Simulation summary

Crystal & System & Theory & Remark & Result \\
\hline
roquesite (copper indium sulfide) & Cu vacancy (VCu) & r2SCAN with HSE06 band edges & - & (1-/0) level relative to the valence band maximum 0.07 eV; (1-/0) level's depth below the conduction band minimum 1.13 eV \\
gallium nitride & vacancy-mediated In diffusion on the Ga sublattice, wurtzite, 3- charge state & DFT (r2SCAN) & this method missed its lab check & migration energy within the (0 0 1) plane 2.13 eV \\